DFT results

| Compound | Symmetry | Case | Functional | Remark | Result |
|---|---|---|---|---|---|
| Y2TaNbO8 | P1 | superlattice, 2/2 stacking | DFT (PBE) | - | volumetric mass density 6.607 g/cc; avg. NN distance r_NN 2.031 angstrom; length of lattice vector a 5.210 angstrom; lattice parameter b 5.417 angstrom; c-axis lattice parameter 10.43 angstrom; mean bond length at the Nb site for 7-fold coordination 2.082 angstrom |
| TiSiGe2 | P-4m2 | superlattice, 1/1 stacking | DFT (r2SCAN) | doubtful: it includes the strain energy of another functional's geometry | formation energy from the elements 0.32 eV per atom |
| WS2 | - | sheet | optB88-vdW | - | formation energy from the elements -0.96 eV per atom |
| Al3Ga3Sb2As4 | Pc | superlattice, 2/2 stacking | DFT (PBE) | - | volumetric mass density 4.469 g/cc; avg. NN distance r_NN 2.515 angstrom; length of lattice vector a 10.25 angstrom; lattice parameter b 8.360 angstrom; c-axis lattice parameter 7.228 angstrom; conventional unit cell angle β 90.05 deg |
| AgPd | P3m1 | superlattice, 2/2 stacking | revPBE | doubtful | DOS within ~0.4 eV of E_F 0.726 states/eV per atom |
| In3GaP4 | R3m | - | DFT (PBEsol) | - | volume 24.0 A^3/atom |
| TaS2 | - | two-dimensional crystal, bilayer, 180° twist, S on top of Ta | PBE+D3(BJ) | - | electron work function 5.95 eV |
| Cd3STe2 | Imm2 | - | GLLB-SC | - | harmonic mean of the directional hole effective masses 0.233 mₑ |